DFT results

1. hexagonal CsNb₃O₆ in P6̄2m: r2SCAN maximum magnetic moment on an individual atom 0.16 μB, magnetization 0.08 T, absolute DOS spin polarization at EF 82 %, energy by which FM order is favored over the best competing order 11 meV per magnetic atom